DFT-PBEsol gives HfTaB4 (space group Immm) a ρ_calc of 11.93 g/cc and a DOS at EF of 0.21 per eV per atom.
DFT-r2SCAN predicts that lead sulfate (space group Cmcm, orthorhombic) has a formation energy ΔEcp relative to the most competing phases of 11 meV/atom.
DFT-PBE predicts that TcRhSi2 (space group P21) has a volume of 13.5 Å^3/atom.
DFT-r2SCAN predicts that cubic perovskite CsMgCl3 (space group Pm-3m) (remark: without LO-TO splitting) has a highest Γ-point phonon frequency of 231 cm⁻¹.